Simulation summary

RuCoAl2 in No. 123 was studied in DFT (PBEsol), where its formation energy per atom equals -0.62 eV atom⁻¹.
HfWC in No. 156 was studied in SevenNet-0 (machine-learned potential), where its elastic stiffness constant C44 equals 68.13 GPa, its Voigt-Reuss-Hill Poisson ratio ν_VRH equals 0.362, its polycrystalline longitudinal sound velocity equals 4.922 km s⁻¹, its transverse wave speed cT in a polycrystalline solid equals 2.289 km s⁻¹ and its elastic Debye temperature θD equals 315.8 K.
Within WC, the (010) facet of HfNbC2 in No. 59 (6.9 Å slab) (remark: doubtful: it includes the strain energy of another functional's geometry) is found to have a specific surface energy of 1.86 J m⁻².
Within DFT (PBEsol), C substituting for N in Sr2NI in R-3m (1 in 7) is found to have a lattice parameter a of 3.995 Å, a length of lattice vector c of 23.04 Å, an average distance from the impurity site to the 6 nearest atoms of 2.726 Å and a ΔV_atom/V_atom of 1.383 %.